DFT results

ordered W<sub>0.25</sub>Mo<sub>0.75</sub>N (#35) | HSE06 | volume: 10 Å³ per atom